1. reduced-density amorphous InGaZnO<sub>4</sub> (ρ = 5.53 g cm⁻³), O atom (bonded to 1 In and 2 Zn; 2.63 Å from the defect) at interstitial H (charge -1; as H on metal; nearest metals Ga at 1.7 Å, Zn at 1.8 Å, Zn at 2.1 Å, Zn at 3.3 Å and Ga at 3.7 Å): r2SCAN meta-GGA (remark: such values missed their lab check; a learned potential made the glass; usually not the lowest form at this charge; includes a lasting rearrangement of the glass) quadrupole coupling C_Q of ¹⁷O 4.22 MHz, field-gradient asymmetry η 0.78
2. amorphous In-Ga-Zn oxide (In:Ga:Zn = 1:1:2), O atom (bonded to 2 Ga and 1 Zn; 2.77 Å from the defect) at interstitial H (charge -1; as H on metal; nearest metals Zn at 1.7 Å, In at 1.9 Å, Zn at 2.7 Å, Ga at 2.9 Å and Zn at 3.4 Å): r2SCAN meta-GGA (remark: such values missed their lab check; a learned potential made the glass; usually not the lowest form at this charge; includes a lasting rearrangement of the glass) quadrupole coupling C_Q of ¹⁷O 5.78 MHz, field-gradient asymmetry η 0.51
3. In-Ga-Zn oxide (amorphous, 1:3:2 metal atomic ratio), O atom (bonded to 1 In, 1 Ga and 1 Zn; 3.21 Å from the defect) at interstitial H (charge -1; as H on metal; nearest metals In at 1.7 Å, Zn at 1.9 Å, Ga at 2.3 Å, Ga at 2.9 Å and In at 3.3 Å): LAK on r2SCAN geometries (remark: such values missed their lab check; a learned potential made the glass; usually not the lowest form at this charge) quadrupole coupling C_Q of ¹⁷O 4.24 MHz
4. In-Ga-Zn oxide (amorphous, 2:2:1 metal atomic ratio), O atom (bonded to 1 In and 2 Ga; to 1 In and 3 Ga without the defect; 3.03 Å from the defect) at interstitial H (charge -1; as a hydroxyl; nearest metals In at 2.6 Å, Ga at 2.7 Å, In at 2.8 Å, In at 2.9 Å and In at 2.9 Å): r2SCAN meta-GGA (remark: such values missed their lab check; a learned potential made the glass; the structure isn't a minimum in HSE06; metals trap two of the electrons, and in HSE06 such forms are almost never as stable as charge +1; includes a lasting rearrangement of the glass) quadrupole coupling C_Q of ¹⁷O 3.91 MHz, field-gradient asymmetry η 0.70
5. In-Ga-Zn oxide (amorphous, 1:1:4 metal atomic ratio), O atom (bonded to 2 Ga and 1 Zn; 2.81 Å from the defect) at interstitial H (charge -1; as H on metal; nearest metals Ga at 1.5 Å, In at 2.3 Å, Zn at 2.5 Å, Zn at 2.5 Å and Zn at 3.1 Å): HSE06 on r2SCAN geometries (remark: such values missed their lab check; a learned potential made the glass; usually not the lowest form at this charge; includes a lasting rearrangement of the glass) quadrupole coupling C_Q of ¹⁷O 5.05 MHz
6. amorphous In-Zn oxide (In:Zn = 1:3), O atom (bonded to 1 In and 3 Zn; 3.19 Å from the defect) at an O vacancy holding two H (charge +2; as one H on metal and a hydroxyl; the missing O was bonded to 1 In and 3 Zn; nearest metals Zn at 1.9 Å, Zn at 1.9 Å, In at 2.4 Å, Zn at 2.5 Å and Zn at 3.0 Å): r2SCAN meta-GGA (remark: such values missed their lab check; a learned potential made the glass) quadrupole coupling C_Q of ¹⁷O 1.60 MHz, field-gradient asymmetry η 0.67